Calculated properties

PBEsol+DMFT gives the neutral magnesium vacancy (VMg) (site 1 of 4) in Mg7 Ni1 O8 in P4/mmm (32-atom host supercell) a largest long-lived d-shell local moment in the paramagnetic state of 0.882 μB and a max. d-shell μ_inst of 1.478 μB.

PBEsol+DMFT gives Ba1 Mn1 O8 S2 in R-3 a largest long-lived d-shell local moment in the paramagnetic state of 4.877 μB and a max. d-shell μ_inst of 4.889 μB.

PBEsol+DMFT predicts that Ba2Mn3As2O2 in I4/mmm (remark: not the ground state) has a largest long-lived d-shell local moment in the paramagnetic state of 4.448 μB and a max. d-shell μ_inst of 4.508 μB.

PBEsol+DMFT gives the neutral chromium vacancy (VCr) in Cr1 Ru4 Ti3 in P4/mmm (32-atom host supercell) a largest long-lived d-shell local moment in the paramagnetic state of 1.856 μB and a max. d-shell μ_inst of 2.657 μB.

PBEsol+DMFT predicts that nickel substituting for platinum (NiPt) (site 3 of 5) in Co1 Pt5 in Amm2 (1 out of 30) has a largest long-lived d-shell local moment in the paramagnetic state of 1.743 μB and a max. d-shell μ_inst of 1.980 μB.

PBEsol+DMFT predicts that Al2 C1 Mo3(001) in P4_132 (5.1 Å thin film) has a largest long-lived d-shell local moment in the paramagnetic state of 0.230 μB, a max. d-shell μ_inst of 1.815 μB and a quasiparticle mass enhancement of 1.146.

PBEsol+DMFT predicts that Al2 Mn1 Ni1 in P4/mmm has a largest long-lived d-shell local moment in the paramagnetic state of 2.161 μB and a max. d-shell μ_inst of 2.693 μB.

PBEsol+DMFT predicts that IrCo7 in Fm-3m has a largest long-lived d-shell local moment in the paramagnetic state of 0.786 μB and a max. d-shell μ_inst of 1.622 μB.

PBEsol+DMFT gives the (100) surface of Ru3Co3Ni2Al4 in P2/m (18.2 Å film) a largest long-lived d-shell local moment in the paramagnetic state of 0.715 μB, a max. d-shell μ_inst of 1.509 μB and a quasiparticle mass enhancement of 1.677.

PBEsol+DMFT gives Co2 Fe1 Ni2 in Cm a largest long-lived d-shell local moment in the paramagnetic state of 1.557 μB, a max. d-shell μ_inst of 2.275 μB and a quasiparticle mass enhancement of 2.459.

PBEsol+DMFT gives a (100)-oriented film of Ca1 Ni1 P2 Pd1 (approx. thickness 8 Å, Sr instead of the outermost Ca) a largest long-lived d-shell local moment in the paramagnetic state of 0.090 μB, a max. d-shell μ_inst of 0.975 μB and a quasiparticle mass enhancement of 1.210.

PBEsol+DMFT gives the (110) surface of Ti3In in Fm-3m (9.3 Å film) a largest long-lived d-shell local moment in the paramagnetic state of 0.890 μB and a max. d-shell μ_inst of 1.861 μB.

PBEsol+DMFT predicts that nickel substituting for aluminum (NiAl) in delafossite silver aluminum oxide in R-3m (1 out of 7) has a largest long-lived d-shell local moment in the paramagnetic state of 1.539 μB and a max. d-shell μ_inst of 1.709 μB.

PBEsol+DMFT gives La1 N1 Rh2 Si2 in I4/mmm a largest long-lived d-shell local moment in the paramagnetic state of 0.046 μB and a max. d-shell μ_inst of 1.157 μB.

PBEsol+DMFT predicts that layered perovskite Sr2RuO4 in I4/mmm has a largest long-lived d-shell local moment in the paramagnetic state of 0.846 μB and a max. d-shell μ_inst of 1.734 μB.

PBEsol+DMFT predicts that TiO in P-62m has a largest long-lived d-shell local moment in the paramagnetic state of 0.069 μB and a max. d-shell μ_inst of 1.477 μB.

PBEsol+DMFT gives Al1 Co1 Fe1 Ni1 in F-43m a largest long-lived d-shell local moment in the paramagnetic state of 2.504 μB and a max. d-shell μ_inst of 2.719 μB.

PBEsol+DMFT gives C2 Fe1 Sc2 in C2/m a largest long-lived d-shell local moment in the paramagnetic state of 0.522 μB and a max. d-shell μ_inst of 1.789 μB.

PBEsol+DMFT predicts that the (010) surface of BaVSn2F8 in P-1 (16.5 Å film) has a largest long-lived d-shell local moment in the paramagnetic state of 2.971 μB and a max. d-shell μ_inst of 3.006 μB.

PBEsol+DMFT predicts that Ga substituting for Sn (next to 3 S and 3 Se) in V2Sn2S5Se3 in Pm (1 in 4) (remark: doubtful: the cells may differ in a second way, such as a distortion that only some of them made, so their differences needn't come from the stated change) has a largest long-lived d-shell local moment in the paramagnetic state of 0.921 μB and a max. d-shell μ_inst of 1.946 μB.

PBEsol+DMFT gives zirconium substituting for titanium (ZrTi) in La1 Ti2 Zn9 in R-3m (doped with 25% zirconium) a largest long-lived d-shell local moment in the paramagnetic state of 1.102 μB and a max. d-shell μ_inst of 1.975 μB.

PBEsol+DMFT predicts that aluminum substituting for cobalt (AlCo) (site 2 of 3) in Co3 Sn2 Ti2 in R3m (1 out of 12) has a largest long-lived d-shell local moment in the paramagnetic state of 0.864 μB and a max. d-shell μ_inst of 1.635 μB.

PBEsol+DMFT predicts that Fe2 Ge1 Mn1(110) in F-43m (6.0 Å thin film) has a largest long-lived d-shell local moment in the paramagnetic state of 3.201 μB and a max. d-shell μ_inst of 3.425 μB.

PBEsol+DMFT predicts that silver substituting for platinum (AgPt) in A15 Mo3Pt (1 out of 8) has a largest long-lived d-shell local moment in the paramagnetic state of 0.136 μB and a max. d-shell μ_inst of 1.781 μB.

PBEsol+DMFT gives C15 TiCr2 a largest long-lived d-shell local moment in the paramagnetic state of 0.137 μB and a max. d-shell μ_inst of 1.992 μB.

PBEsol+DMFT gives lanthanum substituting for strontium (LaSr) in Cr2 P2 Sr1 in I4/mmm (1 out of 5) a largest long-lived d-shell local moment in the paramagnetic state of 1.270 μB and a max. d-shell μ_inst of 2.314 μB.

PBEsol+DMFT gives Au2 C1 N1 V4 in P-3m1 a largest long-lived d-shell local moment in the paramagnetic state of 0.194 μB and a max. d-shell μ_inst of 1.853 μB.

PBEsol+DMFT predicts that Co1 Cu2 Ni2 in C2 has a largest long-lived d-shell local moment in the paramagnetic state of 1.239 μB, a max. d-shell μ_inst of 1.712 μB and a quasiparticle mass enhancement of 2.984.

PBEsol+DMFT gives Al1 Fe1 Ir1 Nb1(110) in F-43m (6.4 Å thin film) a largest long-lived d-shell local moment in the paramagnetic state of 1.508 μB, a max. d-shell μ_inst of 2.229 μB and a quasiparticle mass enhancement of 2.538.

PBEsol+DMFT predicts that TiCo5 in Cm has a largest long-lived d-shell local moment in the paramagnetic state of 0.499 μB, a max. d-shell μ_inst of 1.627 μB and a quasiparticle mass enhancement of 1.755.

PBEsol+DMFT predicts that Bi2 Cl2 Mg1 Mn1 S4(010) in C2/m (7.7 Å thin film) (remark: not the ground state) has a largest long-lived d-shell local moment in the paramagnetic state of 4.819 μB and a max. d-shell μ_inst of 4.838 μB.

PBEsol+DMFT predicts that the neutral iron vacancy (VFe) in a sheet of Fe1 O6 Pd2 (36-atom host supercell) has a largest long-lived d-shell local moment in the paramagnetic state of 3.005 μB and a max. d-shell μ_inst of 3.241 μB.